First-principles data

r2SCAN+rVV10 predicts that a surface Zn atom (bonded to 4 O; 1.3 Å below the adsorbate-free surface's top heavy atom; one of 2 alike) beside reacted iPrOH (split into C3H7O (on Zn) and H (on O)) on hydroxylated wurtzite ZnO(0001), with 5.6 bridging OH per nm² (coverage 0.92 per nm²) (remark: the slab has an unscreened polarization field; other products may be lower) has a shortest bond length Zn-O of 1.96 Å and a longest bond length Zn-O of 2.11 Å.

RPBE//rev-vdW-DF2 predicts that the dissociation of adsorbed SiCl3F into adsorbed SiCl2F and Cl on the Si/Ti-terminated Ti5Si3(0001) surface (remark: the program warned about an electronic state; the barrier may be too low, as DFT didn't follow the whole path) has an activation barrier from the adsorbed reactant of 0.00 eV and an energy of the transition state relative to the gas-phase reactant of -1.02 eV.

DFT-r2SCAN gives interstitial oxygen in amorphous indium gallium zinc oxide (In:Ga:Zn = 2:1:3) (at a site where it rests at charge 0 as a peroxide ion, with O bonded to Ga at 1.91 Å, In at 2.38 Å, and O bonded to Zn at 2.01 Å, Zn at 2.02 Å, Zn at 2.15 Å) (remark: a learned potential made the glass; not checked against measurements, and a related check on crystals missed; one site in one model; includes a lasting rearrangement of the glass) a transition level above valence band (0/-2) of 0.33 eV.

LAK on r2SCAN geometries gives an O atom (bonded to 1 In, 1 Ga and 1 Zn; 3.12 Å from the defect) at an O vacancy holding one H (charge +1; as H on metal; the missing O was bonded to 1 In, 1 Ga and 2 Zn; nearest metals Ga at 1.8 Å, Zn at 2.0 Å, In at 2.5 Å, Zn at 2.6 Å and Ga at 3.2 Å) in amorphous mixed oxide of indium, gallium and zinc in the atomic proportions 1:1:4 (remark: such values missed their lab check; a learned potential made the glass) a quadrupole coupling C_Q of ¹⁷O of 4.37 MHz.

DFT-HSE06 predicts that an O vacancy near the interface of amorphous HfO2 on amorphous In2O3 (5.0 Å into the amorphous In2O3 from interface 1, at a site bonded to 4 In) (remark: one site in one model; one charge is only metastable; the defect moves or rebonds away from this site; not converged with the cell's size; a lower structure may be missing; this method missed its lab check; includes rebonding) has a mass-weighted displacement ΔQ between the charge states (+2/0) of 29.5 amu^½ Å.

DFT-r2SCAN predicts that Co substituting for Al at the coincidence interface of RuAl(110) with O-terminated α-quartz SiO2(0001) (substituting on the most open Al site, one solute atom per 1.26 nm², matched at 10:6 surface cells, rotated by 0°, SiO2 strained by 1.1% and -1%) (remark: not checked against measurements; an idealized interface, with no sites tried inside the SiO2; the partner has distorted; the host has moments that may be an artifact; the interface was relaxed in a higher electronic state) has a segregation energy from a substitutional site in bulk RuAl (negative if bound) of 0.24 eV.

RPBE predicts that trivalent Si center back-bonded to two Si atoms and one O atom near the Si(001)/HfO2 interface (0.4 Å into the Si from interface 1, the upper (001) face of Si against HfO2, total charge 0, reaction: Si-H + H′2 → Si-H′ + HH′) (remark: one path at one site in one model; the products have a lower arrangement; the same calculation in HSE06 missed its lab check) has an energy of the final state relative to the neutral passivated site alone and H2 in the gas of 0.64 eV.

RPBE gives In solute at the CSL-matched Mo(110)‖Ru(0001) interface (one solute atom per 1.05 nm², matched at 15:16 surface cells, rotated by 24.7°, Ru strained by 3% and 0.9%) (remark: the same calculation in r2SCAN missed its lab check; an idealized interface, with no sites tried inside the Ru) a Rice-Wang change in the work of separation per solute atom (negative if embrittling) (solute on the Mo fracture surface) of -1.72 eV.